Q: What does r²SCAN give for MgAl2SiN4 (I-42m, No. 121)?
A: The highest lattice vibrational frequency is 964 cm-1, the frequency of the uppermost LO branch as q → 0 is 964 cm-1, the DOS-weighted average phonon frequency ωav is 532 cm-1, the equivalent Debye temperature for the first phonon frequency moment is 1021 K, the largest phonon DOS gap is 32 cm-1 and the zero-point vibrational energy (ZPVE) is 98.9 meV atom⁻¹.